Task: estimate the r2SCAN+D3(BJ)-ATM result for the monoclinic InAlTe3(010) surface in Cc, #9 (t_film = 19.3 Å).
Answer: ionization energy 5.2 eV

Q: What does DFT-PBEsol give for the monoclinic CaTl2Br4(100) surface in C2/m, #12 (t_film = 18.3 Å)?
A: The ionization energy is 6.1 eV.

Q: What does MS-PBEl give for an atomically thin sheet of monoclinic ZrPtSSe3 in Cm, #8 (layer number N = 1) (remark: doubtful)?
A: The ionization energy is 5.4 eV.

Task: estimate the DFT-HSE06 result for the (10-10) surface of LiRhSe2 in P-3m1 (6.5 Å film).
Answer: ionization energy 5.9 eV

Q: What does DFT-PBEsol give for a (11-20)-oriented film of KCuCl2 (approximately 10 Å thick, indexed in the ordered unit cell, with Rb on the outermost K sites)?
A: The ionization energy is 5.1 eV.

Task: estimate the r2SCAN+rVV10 result for the cubic K2NiF6(110) surface in Fm-3m, #225 (t_film = 11.4 Å).
Answer: ionization energy 8.6 eV

Q: What does HISS give for an atomically thin sheet of monoclinic ZrSn4S10 in C2/m, #12 (layer number N = 1)?
A: The ionization energy is 7.7 eV.

Task: estimate the DFT-r2SCAN result for the (11-20) surface of K2Na2HgAs2 in R-3m (10.6 Å film).
Answer: ionization energy 3.2 eV

Task: estimate the vdW-DF3-opt1 result for the (001) surface of LiO2 in Pbca (11.0 Å film).
Answer: ionization energy 5.1 eV

Q: What does DFT-HSE06 give for the trigonal Li2BaSrSb2(11-20) surface in P-3m1, #164 (t_film = 12.1 Å)?
A: The ionization energy is 3.9 eV.

Q: What does DFT-HSE06 give for a neutral P-on-Ag antisite in a sheet of Ag2CdP2S6 (33-atom cell) (remark: doubtful)?
A: The ionization energy is 5.8 eV.

Task: estimate the DFT-HSE06 result for a (11-20)-oriented film of LiCrSe2 (parent-cubic {110} orientation, thickness of about 7 Å, with replacement of the outermost lithium by copper).
Answer: ionization energy 5.6 eV

Q: What does vdW-DF-cx give for the (101) surface of LaAgF4 in P4/mmm (6.6 Å film)?
A: The ionization energy is 6.3 eV.

Task: estimate the r2SCAN+D4 result for the α-cristobalite SiO2(101) surface (t_film = 12.3 Å).
Answer: ionization energy 8.7 eV
Measurements on SiO2 (amorphous) find an ionisation energy of 9.4 eV.

Task: estimate the MS0 result for the monoclinic MgZn2Se2Te(010) surface in Cm, #8 (t_film = 8.3 Å).
Answer: ionization energy 5.9 eV

Task: estimate the DFT-PBEsol result for the triclinic CaSn2S5(110) surface in P-1, #2 (t_film = 7.7 Å).
Answer: ionization energy 6.3 eV

Q: What does DFT-HSE06 give for the monoclinic Rb2CaSn2Se4(010) surface in C2/m, #12 (t_film = 4.2 Å)?
A: The ionization energy is 4.9 eV.

Task: estimate the DFT-r2SCAN result for the tetragonal Na2HgSnSe4(100) surface in I-4, #82 (t_film = 13.5 Å).
Answer: ionization energy 5.8 eV

Q: What does DFT-PBEsol give for a (110)-oriented film of Cs2In2As2S (approximately 12 Å thick, indexed in the ordered unit cell, with Rb on the outermost Cs sites)?
A: The ionization energy is 3.6 eV.

Q: What does DFT-r2SCAN give for the hexagonal CsZnAs(11-20) surface in P-6m2, #187 (t_film = 10.6 Å)?
A: The ionization energy is 3.4 eV.

Q: What does r2SCAN+D4 give for the monoclinic Cd2Zn3SSe4(100) surface in C2, #5 (t_film = 4.6 Å)?
A: The ionization energy is 6.2 eV.

Q: What does DFT-HSE06 give for the rhombohedral MgLuAlO4(11-20) surface in R3m, #160 (t_film = 8.4 Å)?
A: The ionization energy is 6.4 eV.

Task: estimate the DFT-r2SCAN result for a sheet of WSTe in Imm2 (1 layer).
Answer: ionization energy 5.1 eV

Task: estimate the rev-vdW-DF2 result for an atomically thin sheet of monoclinic Hf3TiS2Se6 in C2, #5 (layer number N = 1).
Answer: ionization energy 5.8 eV